Computed values

1. reaction ScCp2Cl(g) + 5/2 Si2Cl6(g) → ScSi(s) + 4 SiCl4(g) + 5 C2H2(g): ωB97M(2) with measured sublimation enthalpies and rev-vdW-DF2's formation energy of the solid (remark: the same calculation in ωB97M-V missed its lab check) reaction enthalpy at 298 K 10.80 eV
2. iridium [Fm-3m, no. 225], niobium atoms randomly occupying iridium lattice sites, 5.8 for every 100 atomic sites of the perfect crystal: r²SCAN on PBEsol geometries density of states at the Fermi level 0.81 states/(eV atom)
3. hexagonal lanthanum sesquioxide, Bi at the La position (Bi_La), spin-polarized, total moment 0 μB at charge state 0 and 1 μB at charge state -1, not the lowest-energy structure but a metastable one at charge state 0: HSE06 (remark: one charge is never the lowest (negative U); the host also self-traps holes; such values missed their lab check) emission width at 0 K (hole capture at charge -1) 0.45 eV
4. clean germanium (001) surface with a 2×1 reconstruction, reaction Si3H8(g) → SiH(SiH3)2* + H* (dissociative adsorption; SiH(SiH3)2 goes to the Sn atom and H to the Ge atom) at neighbouring atoms of two dimers in one row (bare Ge and bare Sn), 2.56 nm² slab cell: r²SCAN+rVV10 (remark: not checked against measurements; a state with two lone dangling bonds may have a lower, spin-polarized form) reaction energy (from the separated reactants to the product) -1.50 eV
5. Nb monomer on bare InP(110): HSE06+D3(BJ)//r²SCAN+rVV10 (remark: the same calculation in r2SCAN+rVV10 missed its lab check on metal adatoms; the adatom is metastable, as it's lower once it enters or rearranges the surface; it lies within the top layers, so is no ordinary adatom) adsorption energy from the free atom (negative if bound) -3.696 eV
6. α-cristobalite SiO2(101) with 4.9 NH2 per nm², Si atom (in Cl5Si2; bonded to 2 Cl and Si, and to N of the surface) of the adsorbed product of the step N-H* + Si2Cl6 → N-Si(SiCl3)Cl2* + HCl (SiCl3 = trichlorosilyl), coverage 0.61 per nm²: r²SCAN on r²SCAN+rVV10 geometries (remark: one of several forms of this termination; the surface is metastable, as it has a lower form; the product may have lower forms) Bader charge of Si (ground state) 2.40 e, Bader charge of Si (with the core hole, counting its charge) 1.62 e, adsorbate's gain of Bader electrons with the core hole (which overstates the charge transfer) 0.32
7. the reaction 11/8 Mo5Si3(s) + MoO2Cl2(g) → 21/8 Mo3Si(s) + SiO2(s) + 1/2 SiCl4(g): rev-vdW-DF2 (remark: this method missed its lab check, putting depositions too far uphill) electronic reaction energy -3.89 eV, reaction free energy with each gas at 1 bar (200 °C) -3.12 eV, reaction free energy with each gas at 1 bar (300 °C) -2.97 eV, reaction free energy with each gas at 1 bar (400 °C) -2.83 eV
8. pseudomorphic Al0.25Ga0.75N on GaN(0001), N atom (bonded to 4 Ga at 1.94 to 1.96 Å; 3.2 Å from the defect's centre; 3.5 Å into the GaN from the interface at the N face (000-1) of GaN) at an N vacancy (charge 0; spin moment 1 μB; 3.6 Å into the GaN from the interface at the N face (000-1) of GaN) in a stack: PBEsol ΔSCF on HSE06 geometries (remark: atoms' shifts narrowly missed their lab check; one small model of the interface; the alloy is an ordered stand-in; the mean of any spin-split line) core-level N 1s binding-energy shift (relative to the mean line inside the GaN without the defect) -0.14 eV